| Compound | Space group | System | Method | Remark | Result | experiment |
|---|---|---|---|---|---|---|
| SrWBS5 | P-1 | - | r²SCAN | - | formation energy per atom -1.09 eV/atom | - |
| Sr2CaH6 | #62 | - | r²SCAN | - | Debye sound velocity 3.40 km/s; maximum speed of sound in any direction 5.38 km/s; lowest elastic wave velocity along any direction 2.79 km/s; polycrystalline specific acoustic impedance ρv_L 15.3 MRayl; amorphous limit of the lattice thermal conductivity at 300 K from the Cahill model 0.98 W/m-K | - |
| antifluorite Mg2Ge | Fm-3m | - | HSE06 | - | computed direct band gap 1.75 eV | smallest direct gap 1.64 eV |
| Ba3SrMg2Ir2O12 | #224 | - | r²SCAN | the magnetic order is undecided | net spin moment 0.00 μB/atom | - |
| Ba6Ni2O9 | #47 | - | r²SCAN | - | volumetric mass density 6.21 g/cm3; cohesive energy Ec 5.12 eV/atom; DOS(EF) 0.109 per eV per atom | - |
| BaV3NS4 | #6 | - | r²SCAN | - | volumetric mass density 4.09 g/cm3; E_hull (compound itself excluded from the hull) 130 meV per atom; cohesive energy Ec 5.05 eV/atom; DOS(EF) 0.21 per eV per atom | - |
| In2MoO6 | P2/c | - | r²SCAN | - | formation energy per atom -1.92 eV/atom | - |
| Fe3MoO6 | R-3 | - | r²SCAN+U | - | volumetric mass density 5.31 g/cm3 | - |
| AcMnN2 | #1 | - | r²SCAN | - | ΔE for N2 release 3.20 eV per molecule; first-step weight loss due to N2 release 4.5 % | - |
| MnCoGe2 | #11 | - | r²SCAN | - | volumetric mass density 6.88 g/cm3; E_hull (compound itself excluded from the hull) 66 meV per atom; cohesive energy Ec 4.04 eV/atom; DOS(EF) 0.18 per eV per atom | - |
| LiLa4AlTiO10 | Cmc21 | (130) surface | r²SCAN | - | surface energy σ 0.99 J/m² | - |
| Cs5InTe4 | #111 | - | r²SCAN+rVV10 | - | computed band-gap energy 1.35 eV | - |
| La3Th2Ga3 | #127 | no spin | r²SCAN | - | average volume per atom 28.8 Å³ per atom | - |
| Rb3VS4 | #217 | - | r²SCAN+rVV10 | - | volumetric mass density 2.97 g/cm3; E_hull (compound itself excluded from the hull) 73 meV per atom; cohesive energy Ec 3.80 eV/atom | - |
| RhSbTe | P213 | - | r²SCAN | - | bulk modulus 113 GPa | - |
| Sr2Ti2RuN5 | Immm | (011) surface | r²SCAN | - | vacuum work function 2.42 eV | - |